Simulation summary

A nanosheet of InGaS2 (in the unit cell of InGaSe2) was studied in rSCAN (remark: doubtful), where its ionization energy equals 6.36 eV.
A nanosheet of Bi2As2SeS3Te2 was studied in TPSS (remark: doubtful), where its ionization energy equals 5.77 eV.